{"compound": "Ca₆NiSb₂", "space_group": "P6̄2m, no. 189", "method": "HSE06 hybrid DFT", "theoretical band gap Eg [eV]": 0.00}
{"compound": "SrAuBiSe₃", "space_group": "P2₁/m, no. 11", "system": "neutral strontium on the bismuth site (SrBi), relative to the pure elements, supercell of 24 atoms", "method": "HSE06 hybrid DFT", "remark": "doubtful: it includes the strain energy of another functional's geometry", "formation energy [eV]": -3.00}
{"compound": "Ba2SnBiO6", "space_group": "Fm-3m", "method": "HISS", "D(E) averaged from about 0.4 eV below to about 0.4 eV above EF [states/eV per atom]": 0.087}
{"compound": "La₂GeI₂", "space_group": "P3̄m1, no. 164", "system": "two-dimensional structure, 1 monolayer", "method": "PBEsol+D3", "E_vac − E_VBM [eV]": 4.85}
{"compound": "InGa₂Al₅P₈", "space_group": "Pm, no. 6", "method": "r²SCANh", "theoretical largest Eg near the Fermi energy [eV]": 2.356, "theoretical E_LUMO − E_HOMO [eV]": 2.356}
{"compound": "CeNiB₄", "space_group": "I4/mmm, no. 139", "method": "PBEsol+SOC", "D(E) averaged from about 0.4 eV below to about 0.4 eV above EF [states/eV per atom]": 0.893}
{"compound": "CsRbPdH₄", "space_group": "P4̄n2, no. 118", "method": "BLYP", "vt (polycrystal) [km/s]": 1.228, "θD from elastic constants [K]": 139.9}
{"compound": "V₃AlC₂", "space_group": "P6₃/mmc, no. 194", "method": "r2SCAN meta-GGA", "D(E) averaged from about 0.4 eV below to about 0.4 eV above EF [states/eV per atom]": 0.480}